Simulation summary

Within MACE-MPA-0 (machine-learned potential), tetragonal Ba2TiRuO6 [P4/mmm] is found to have an elastic constant C44 of 87.97 GPa.

tetragonal Pb2GaNbO6 [P4/mmm] was studied in PET-OMat-S (machine-learned potential), where its volume equals 13.1 Å³/atom.

the rhombohedral HfSiC2 (11-20) surface [R3m] (t_film = 8.3 Å) was studied in WC, where its electron affinity equals 2.87 eV.

The (10-10) surface of ZrN [P63/mmc] (8.2 Å film) was studied in LDA, where its mean distance to the nearest neighbour equals 2.210 Å, its distance between the film's outermost nuclei equals 6.830 Å and its shortest distance between two atoms equals 2.177 Å.

Within GGA-PBEsol, the (100) surface of LaNi2Ge2 [I4/mmm] (4.2 Å film) is found to have a work function of 3.97 eV.

smithsonite (zinc carbonate) [R-3c] was studied in PBEsol+D3(BJ), where its hole mass (harmonic mean over directions) equals 1.642 m_e.

The (110) surface of Si3C2Ge [C2221] (4.5 Å film) was studied in GGA-PBE, where its electron affinity equals 4.02 eV.

rhombohedral Li2TaNbO6 [R3] was studied in GGA-PBE (remark: doubtful: it includes the strain energy of another functional's geometry), where its energy of mixing from LiTaO3 and LiNbO3 in the R3c structure equals 2.847 meV/atom.

Within SevenNet-l3i5 (machine-learned potential), selenium replacing sulfur (SeS) (site 3 of 4) in hexagonal NbW3S8 [P-6m2] (1-in-24 replacement) (remark: doubtful: it includes the strain energy of another functional's geometry) is found to have a substitution energy of 0.41 eV.

orthorhombic TaWMo2Si8 [Pmmm] was studied in GGA-PBEsol, where its energy of formation equals -0.54 eV/atom.

rhombohedral Cd2Zn2Te3Se [R3m] was studied in Stillinger-Weber (force field), where its bulk modulus equals 50 GPa.

Within RPBE, a (110)-oriented surface of orthorhombic barium zinc fluoride (BaZnF4) [Cmc2_1] (t_film = 8.0 Å) (remark: doubtful: it includes the strain energy of another functional's geometry) is found to have a surface energy of 0.46 J/m2.

Within SCAN, triclinic Zn4SnGeSi2N8 [P1] (remark: doubtful: it includes the strain energy of another functional's geometry) is found to have an energy of formation of -0.57 eV/atom.

Li2AlBS4 [I-4] was studied in GGA-PBE, where its density equals 2.114 g/cm³, its mean distance to the nearest neighbour equals 2.117 Å, its lattice constant a equals 5.506 Å, its lattice constant c equals 9.322 Å, its mean distance from B to its 4 nearest neighbours equals 1.949 Å and its mean distance from Al to its 4 nearest neighbours equals 2.276 Å.

Within GGA-PBE, a (10-11)-oriented surface of hexagonal nickel monoaluminide (NiAl) [P6/mmm] (t_film = 10.5 Å) is found to have a density of states within about 0.2 eV of the Fermi level of 0.528 states/eV per atom.

Within PET-MAD-S 1.6 (machine-learned potential), tetragonal In2Ga3As5 [I-4m2] is found to have a volume of 25.0 Å³/atom.

the rhombohedral RuPdSi4 (11-20) surface [R-3m] (t_film = 6.1 Å) was studied in GGA-PBE, where its calculated band gap equals 0.00 eV.

Cs2SnBr2I4 [I4/mmm] was studied in GGA-PBE, where its volume equals 44.5 Å³/atom.

Within GGA-PBEsol, orthorhombic PbCd2S3 [Imm2] is found to have a volume of 27.5 Å³/atom.

Within rev-vdW-DF2, a 2D form of TiSSe is found to have a calculated band gap of 0.00 eV.

Within GGA-PBEsol, the (0001) surface of 4H-Ag [P63/mmc] (11.7 Å film) is found to have a mean distance to the nearest neighbour of 2.853 Å, a distance between the film's outermost nuclei of 9.286 Å and a shortest distance between two atoms of 2.852 Å.

The neutral nitrogen vacancy (VN) (site 5 of 8) in monoclinic Ge3Si3N8 [Pm] (pure-element reservoirs, 28-atom supercell) was studied in GGA-PBE (remark: doubtful), where its defect formation energy equals 2.76 eV.

Within LDA, the (11-20) surface of CaHfO2F2 [R3m] (3.7 Å film) is found to have an ionization energy of 6.52 eV.

Pt3Pd2 [C2/m] was studied in GGA-PBEsol (remark: doubtful), where its density of states within about 0.4 eV of the Fermi level equals 1.525 states/eV per atom.

Within MACE-MPA-0 (machine-learned potential), monoclinic SnSiO4 [C2] is found to have a bulk modulus of 21 GPa.

Within r2SCAN+D3(BJ), the neutral titanium vacancy (VTi) in monoclinic titanium trisulfide (TiS3) [P2_1/m] (calculated in a cell of 32 atoms) is found to have a mean outward shift of the defect site's first shell of neighbours of 0.063 Å and a largest shift of a host atom of 0.211 Å.

Within LDA, the (001) surface of ReSTe [F-43m] (5.1 Å film) (remark: doubtful: it includes the strain energy of another functional's geometry) is found to have a surface energy of 0.86 J/m2.

Gold replacing bismuth (AuBi) in hexagonal MgBi [P-6m2] (+1% biaxial strain in the (0001) plane, 1/18 doping) was studied in r²SCAN (remark: doubtful: it includes the strain energy of another functional's geometry), where its substitution energy equals -0.98 eV.

Within HSE, bromine replacing sulfur (BrS) (next to 3 Sn) in trigonal ZrSnS2Se2 [P3m1] (1-in-8 replacement) is found to have a calculated widest gap near the Fermi level of 0.970 eV and a calculated gap between filled and empty levels of 0.000 eV.

A (110)-oriented surface of orthorhombic lithium metasilicate (Li2SiO3) [Cmc2_1] (t_film = 13.7 Å) was studied in LDA, where its ionization energy equals 7.11 eV.

Neutral antisite niobium on the yttrium sublattice (NbY) (site 2 of 2) in monoclinic Y2TaNbO8 [P2] (calculated in a cell of 24 atoms) was studied in GGA-PBE, where its net spin moment of the cell equals 2.001 μB.

Neutral antisite platinum on the nickel sublattice (PtNi) in trigonal PtNi2 [P-3m1] (27-atom supercell, Pt-rich conditions) was studied in PET-OMat-S (machine-learned potential), where its defect formation energy equals -0.24 eV.